First-principles data

| Crystal | System | Theory | Shortest Mo–O bond [Å] | Length of the longest molybdenum–oxygen bond [Å] | Shortest Mo–Cl bond [Å] | Length of the longest molybdenum–chlorine bond [Å] | r(Mo_ads–P_surf) [Å] | Height h above the top non-H atom of the adsorbate-free slab [Å] |
|---|---|---|---|---|---|---|---|---|
| clean InP(110) | Mo atom (bonded to 2 O and 2 Cl, and to P of the surface) of intact adsorbed MoO2Cl2, at a coverage of 0.68/nm² | r2SCAN+rVV10 | 1.72 | 1.74 | 2.28 | 2.42 | 2.56 | 1.5 |